Computed values

Crystal, Symmetry, System, Method, Strain energy [meV/atom], avg. in-plane stress (+ = tension) [GPa]
rock-salt PbSe, Fm-3m, +2.25% biaxial strain in the (001) plane, GFN1-xTB (tight binding), 22.27, 5.774